{"formula": "SrNi₃Rh₄O₁₂", "sg": "Im3̄", "xc": "r2SCAN+U", "unscreened plasma energy of the conduction electrons [eV]": 1.86, "total solar absorptance of an opaque surface [%]": 67, "visible light transmittance of a 10 nm film [%]": 48, "average interband contribution to Im(ε) in the 800–2500 nm range": 6.9}
{"formula": "Ca₂Ir₂B", "sg": "Immm", "xc": "r2SCAN meta-GGA", "unscreened plasma energy of the conduction electrons [eV]": 3.58, "minimum Drude plasma frequency over polarization directions [eV]": 2.36, "energy of the lowest plasmon mode [eV]": 11.82, "total solar absorptance of an opaque surface [%]": 54, "visible light transmittance of a 10 nm film [%]": 33, "width of the energy range where the principal components of Re ε differ in sign [eV]": 0.00}
{"formula": "Ti₂NbC₂", "sg": "C2/c", "xc": "r2SCAN meta-GGA", "unscreened plasma energy of the conduction electrons [eV]": 3.81, "minimum Drude plasma frequency over polarization directions [eV]": 3.12, "energy of the lowest plasmon mode [eV]": 17.98, "total solar absorptance of an opaque surface [%]": 48, "visible light transmittance of a 10 nm film [%]": 28, "width of the energy range where the principal components of Re ε differ in sign [eV]": 0.00}
{"formula": "Ba₂Ni₄Ga₃Sn", "sg": "P4̄m2", "xc": "r2SCAN meta-GGA", "unscreened plasma energy of the conduction electrons [eV]": 3.88, "minimum Drude plasma frequency over polarization directions [eV]": 2.24, "energy of the lowest plasmon mode [eV]": 11.76, "localised surface plasmon Q factor (−ε1/ε2) for 633 nm light": 0.53, "total solar absorptance of an opaque surface [%]": 38, "visible light transmittance of a 10 nm film [%]": 35}
{"formula": "SrAgAuIn", "sg": "R3m", "xc": "r2SCAN meta-GGA", "unscreened plasma energy of the conduction electrons [eV]": 5.83, "minimum Drude plasma frequency over polarization directions [eV]": 4.10, "energy of the lowest plasmon mode [eV]": 8.50, "localised surface plasmon Q factor (−ε1/ε2) for 633 nm light": 1.8, "total solar absorptance of an opaque surface [%]": 32, "visible light transmittance of a 10 nm film [%]": 57}
{"formula": "YMg₂Al₉", "sg": "R3̄m", "xc": "r2SCAN meta-GGA", "unscreened plasma energy of the conduction electrons [eV]": 6.00, "minimum Drude plasma frequency over polarization directions [eV]": 5.89, "energy of the lowest plasmon mode [eV]": 14.49, "localised surface plasmon Q factor (−ε1/ε2) for 633 nm light": 0.69, "total solar absorptance of an opaque surface [%]": 21, "visible light transmittance of a 10 nm film [%]": 11}
{"formula": "TmRhIn", "sg": "P6̄2m", "xc": "r2SCAN meta-GGA", "unscreened plasma energy of the conduction electrons [eV]": 3.37, "minimum Drude plasma frequency over polarization directions [eV]": 2.92, "energy of the lowest plasmon mode [eV]": 13.67, "localised surface plasmon Q factor (−ε1/ε2) for 633 nm light": 0.12, "total solar absorptance of an opaque surface [%]": 40, "visible light transmittance of a 10 nm film [%]": 32}
{"formula": "MgPdAuSn", "sg": "F4̄3m", "xc": "r2SCAN meta-GGA", "unscreened plasma energy of the conduction electrons [eV]": 6.60, "energy of the lowest plasmon mode [eV]": 12.96, "localised surface plasmon Q factor (−ε1/ε2) for 633 nm light": 0.05, "total solar absorptance of an opaque surface [%]": 34, "visible light transmittance of a 10 nm film [%]": 19, "average interband contribution to Im(ε) in the 800–2500 nm range": 24}
{"formula": "Ba₃Cu₄Al₄", "sg": "I4̄3m", "xc": "r2SCAN meta-GGA", "unscreened plasma energy of the conduction electrons [eV]": 2.53, "energy of the lowest plasmon mode [eV]": 10.34, "localised surface plasmon Q factor (−ε1/ε2) for 633 nm light": 0.28, "total solar absorptance of an opaque surface [%]": 41, "visible light transmittance of a 10 nm film [%]": 31, "average interband contribution to Im(ε) in the 800–2500 nm range": 39}
{"formula": "Nb4AuAl", "sg": "Cmmm", "xc": "r2SCAN meta-GGA", "unscreened plasma energy of the conduction electrons [eV]": 5.21, "minimum Drude plasma frequency over polarization directions [eV]": 3.81, "energy of the lowest plasmon mode [eV]": 17.01, "localised surface plasmon Q factor (−ε1/ε2) for 633 nm light": 0.24, "total solar absorptance of an opaque surface [%]": 37, "visible light transmittance of a 10 nm film [%]": 23}
{"formula": "Ta₃MoGa₂C₂", "sg": "P3m1", "xc": "r2SCAN meta-GGA", "unscreened plasma energy of the conduction electrons [eV]": 4.52, "minimum Drude plasma frequency over polarization directions [eV]": 2.21, "energy of the lowest plasmon mode [eV]": 21.65, "total solar absorptance of an opaque surface [%]": 44, "visible light transmittance of a 10 nm film [%]": 27, "width of the energy range where the principal components of Re ε differ in sign [eV]": 0.00}
{"formula": "Ca₂RuPdN", "sg": "P4/mmm", "xc": "r2SCAN meta-GGA", "unscreened plasma energy of the conduction electrons [eV]": 5.48, "minimum Drude plasma frequency over polarization directions [eV]": 4.78, "energy of the lowest plasmon mode [eV]": 7.90, "localised surface plasmon Q factor (−ε1/ε2) for 633 nm light": 1.2, "total solar absorptance of an opaque surface [%]": 32, "visible light transmittance of a 10 nm film [%]": 48}